compound; symmetry; case; method; remark; result
CaNi4Si6; I-42m; (001) surface, 8.4 Å film; r2SCAN; doubtful; density of states within about 0.2 eV of the Fermi level 0.399 states/eV per atom
PtFe; C2/m, #12; (100) facet, 8.6 Å film; r2SCAN; -; "density of states within about 0.2 eV of the Fermi level 0.748 states/eV per atom; spin polarisation near the Fermi level -59.85 %; largest spin moment on one atom 3.346 μB"
Rh5Y4Ca; P4/mmm, #123; (101) facet, 10.0 Å film; LDA (VWN); -; density of states within about 0.2 eV of the Fermi level 0.570 states/eV per atom
PtLaMg2; Cmcm, #63; -; r2SCAN-L; -; density of states within about 0.2 eV of the Fermi level 0.554 states/eV per atom
ordered Ta0.5Nb0.5Ge2; C2/m, #12; -; HSE06; -; density of states within about 0.2 eV of the Fermi level 0.243 states/eV per atom
Sn; -; (110) film, about 8 Å thick; PBEsol; -; density of states within about 0.2 eV of the Fermi level 0.528 states/eV per atom
NiRu3; P-6m2, #187; (11-20) facet, 4.0 Å film; optB86b-vdW; -; density of states within about 0.2 eV of the Fermi level 1.616 states/eV per atom
Ti4NbGa3; I4/mmm; (100) surface, 6.5 Å film; HSE06; -; density of states within about 0.2 eV of the Fermi level 0.675 states/eV per atom
Pt3Ti2; Cmcm, #63; (001) facet, 6.9 Å film; r2SCAN+SOC; -; density of states within about 0.2 eV of the Fermi level 0.639 states/eV per atom
InNiSb; F-43m; (110) surface, 10.9 Å film; PBEsol; -; density of states within about 0.2 eV of the Fermi level 0.416 states/eV per atom
MgCa2Sr2; I4/mmm, #139; (110) facet, 5.9 Å film; HSE06; -; density of states within about 0.2 eV of the Fermi level 0.872 states/eV per atom
Au2Cu8Ge; -; (100) film, about 13 Å thick (on the ordered crystal's own axes), with Ag for the outermost Au; PBEsol; -; density of states within about 0.2 eV of the Fermi level 0.350 states/eV per atom
Sc4O; Cmce, #64; (110) facet, 5.6 Å film; PBEsol; -; density of states within about 0.2 eV of the Fermi level 1.783 states/eV per atom
Mg6Pd2Zn; P-3m1; -; r2SCAN; -; density of states within about 0.2 eV of the Fermi level 0.257 states/eV per atom
CuUGe; P-6m2, #187; (11-20) facet, 10.2 Å film; PBEsol; -; "density of states within about 0.2 eV of the Fermi level 2.495 states/eV per atom; spin polarisation near the Fermi level 72.63 %; largest spin moment on one atom 2.192 μB"
La2Ni4P3; I-4m2; (100) surface, 3.9 Å film; PBEsol; -; density of states within about 0.2 eV of the Fermi level 1.036 states/eV per atom
Sn2Mg2Sr; P4/nmm, #129; -; r2SCAN; -; density of states within about 0.2 eV of the Fermi level 0.163 states/eV per atom
AlAu2Zr; P6_3/mmc, #194; (10-10) facet, 3.8 Å film; MS-B86bl; -; density of states within about 0.2 eV of the Fermi level 1.124 states/eV per atom
PdPtZr6; I4/mmm, #139; (100) facet, 11.7 Å film; r2SCAN+D3(BJ)-ATM; -; density of states within about 0.2 eV of the Fermi level 0.898 states/eV per atom
Ti5Si; R32, #155; (10-10) facet, 7.2 Å film; HSE06; -; density of states within about 0.2 eV of the Fermi level 0.684 states/eV per atom
Pd2Co5Fe; P3m1, #156; -; HSE06; doubtful: the cells may be in different spin or electronic states, so their differences needn't come from the stated change; "density of states within about 0.2 eV of the Fermi level 0.299 states/eV per atom; spin polarisation near the Fermi level -26.68 %; largest spin moment on one atom 3.161 μB"
AgAu3; P6_3/mmc, #194; (0001) facet, 9.6 Å film; WC; doubtful; density of states within about 0.2 eV of the Fermi level 0.351 states/eV per atom
Rh3Cr; Pm-3m, #221; -; PBEsol; -; "density of states within about 0.2 eV of the Fermi level 0.904 states/eV per atom; mean Fermi velocity 4.953 10⁵ m/s; spin polarisation near the Fermi level 39.43 %; largest spin moment on one atom 1.672 μB"
NbHf2CN2; I4mm, #107; (100) facet, 9.5 Å film; HSE06; -; density of states within about 0.2 eV of the Fermi level 0.342 states/eV per atom
D023 Al3Zr; -; (100) facet, 6.0 Å film; PBEsol; -; density of states within about 0.2 eV of the Fermi level 0.705 states/eV per atom
Pt2Pd5; C2/m; -; HSE06; -; density of states within about 0.2 eV of the Fermi level 1.291 states/eV per atom
MoW2; I4/mmm, #139; (001) facet, 9.4 Å film; LDA; -; density of states within about 0.2 eV of the Fermi level 1.094 states/eV per atom
Au2MgCa; R-3m, #166; -; r2SCAN+SOC; -; "density of states within about 0.2 eV of the Fermi level 0.447 states/eV per atom; mean Fermi velocity 7.264 10⁵ m/s"
Nb3B2; P4/mbm; (101) surface, 4.3 Å film; PBEsol; -; density of states within about 0.2 eV of the Fermi level 0.677 states/eV per atom
Ni2YSiP; I4mm, #107; (100) facet, 5.8 Å film; MS-B86bl; -; density of states within about 0.2 eV of the Fermi level 0.528 states/eV per atom
Bi2In3Ba2; -; (100)-oriented film, about 12 Å thick (on the ordered crystal's own axes), with Sb for the outermost Bi; BEEF-vdW; -; density of states within about 0.2 eV of the Fermi level 0.491 states/eV per atom
Ta3TiC3Si; Cm; -; WC; -; density of states within about 0.2 eV of the Fermi level 0.340 states/eV per atom